We ran HSE on YB3O6 (C2/c) and found that its calculated direct gap E_g^dir is 7.67 eV and its calculated band gap with SOC is 7.49 eV. We ran r²SCAN on CaMn4Si2 (calcium manganese silicide) (P42/mnm) and found that its E_form is -0.3 eV atom⁻¹. We ran r²SCAN on RhSbSe (P213) and found that its E_form is -0.6 eV atom⁻¹. When the (11-20) surface of CdGa4Bi4S (R3m) is calculated with r²SCAN, the surface energy σ is 0.4 J/m^2. When Ba2BiF2 (I4/mmm) is calculated with r²SCAN, the crystal density is 6.15 g/cm³, the formation energy with respect to competing phases is 12 meV atom⁻¹, the E_coh per atom is 4.56 eV atom⁻¹ and the DOS at the Fermi level is 0.19 per eV per atom. When PuNi2Ga intermetallic (Pmma) is calculated with r²SCAN, the atomic volume is 16 A^3/atom. We ran r²SCAN+U+rVV10 on the (001) surface of Al2VO5 (Cmcm) and found that its surface energy σ is 1.2 J/m^2. We ran r²SCAN on Cu2PtGa intermetallic (P4/mmm) and found that its E_form is -0.3 eV atom⁻¹. When Y2O2(SeO3) (P21/c) is calculated with r²SCAN, the E_form is -2.8 eV atom⁻¹. When Sc4Sb3Se (R-3m) is calculated with r²SCAN+rVV10, the bulk elastic modulus is 75 GPa. When HfZrS6 (Pm) is calculated with HSE06+D3, the atomic volume is 20 A^3/atom. We ran r²SCAN on MgScCrS4 (magnesium scandium chromium sulfide) (Imma) and found that its E_form is -1.6 eV atom⁻¹. We ran HSE on Ba2ZnMoO6 (Fm-3m) and found that its magnetization M is 0.0 μB/atom. We ran r²SCAN+rVV10 on Cu2HgGeTeS3 (Cm) and found that its crystal density is 6.00 g/cm³, its formation energy with respect to competing phases is 69 meV atom⁻¹ and its E_coh per atom is 3.39 eV atom⁻¹. When the (310) surface plane of Th2Ge (thorium germanide) (I4/mcm) is calculated with r²SCAN+rVV10, the surface energy σ is 1.7 J/m^2. When Co8PdGe8Te7 (P1) is calculated with r²SCAN, the magnetization M is 0.0 μB/atom. When Ag2CdGeTe2Se2 (C2) is calculated with r²SCAN+rVV10, the crystal density is 5.92 g/cm³, the formation energy with respect to competing phases is 34 meV atom⁻¹ and the E_coh per atom is 3.01 eV atom⁻¹. When Ti3Zn2In2 intermetallic (Cmmm) is calculated with r²SCAN, the shear modulus is 67 GPa and the Young's modulus is 166 GPa. We ran r²SCAN+rVV10 on (H3O)4HfWF12 (C2/m) (remark: the magnetic order is undecided) and found that its maximum local magnetic moment is 0.89 μB, its μ_0M is 0.08 T and its energy gain of the FM state over the most stable alternative spin configuration is 0.0 meV per magnetic atom. We ran the study of doping limits (r²SCAN, against HSE06's band edges) on Na2Zn2O3 (P43212) and found that its n-type Fermi-level pinning position below the conduction band edge is -0.41 eV and its p-type doping limit above the VBM is 0.34 eV. When LuInO3 (P63cm) is calculated with a fit to the RPA's screening (on r²SCAN's bands), the range-separation parameter μ is 1.41 Å⁻¹. We ran r²SCAN+rVV10 on Cu2SiTe2S (Imm2) and found that its calculated bandgap is 0.0 eV. When fluorine in an interstitial position in Hf5Si3N (P63/mcm) is calculated with r²SCAN (remark: with one N atom pushed out of its site, with the framework broken), the binding energy of a single interstitial F atom is 1.87 eV. When the (30-1) surface plane of Fe7Ni3 intermetallic (C2/m) is calculated with r²SCAN, the work function φ is 4.8 eV.